Calculated properties

PET-OMat-S (machine-learned potential) gives W3Cr2 (P4/mmm) a lowest zone-center optical phonon frequency (negative if imaginary) of 54.93 cm⁻¹.
HSE06+D3(BJ) predicts that Zr3S2Se2Te2 (P3m1) (P3m1 order with 33% unlike pairs) has an electronic density of states near the Fermi level (within about 0.4 eV) of 0.152 states/eV per atom.